Computed values

At the r2SCAN+rVV10 level, the reaction C8H18O3P* + H2O → OctPO3H2 + OH* at a full inhibitor layer of octylphosphonic acid (bound by OctPO3H2 + OH* → PC8H17O3* + H* + H2O; 5.0 per nm²) on OH-terminated amorphous HfO<sub>2</sub> (6.7 OH nm⁻²) (slab cell with a surface area of 1.19 nm²) (remark: this method missed its lab check on layers' densities and losses; a higher saddle may lie on the way; an unconfirmed saddle; one patch of a glass that a learned potential made; other bonds change too; the top comes before the co-reactant splits) shows a ΔE‡ (from the adsorbed state) of 0.83 eV and an apparent barrier (transition state vs. separated reactants) of 0.53 eV. According to r2SCAN+rVV10, the reaction [C5H7O2]* + Mo(CO)6 → [C5H7O2]Mo(CO)5* + CO at a full inhibitor layer of acetylacetone (enol) (bound by Hacac → C5H7O2* + ½ H2; 3.4 per nm²) on bare TiN(100) (1.78 nm² cell) (remark: not checked against measurements; from a constrained structure, not a true saddle; its electronic state is in doubt) has a ΔE‡ (from the adsorbed state) of 4.00 eV.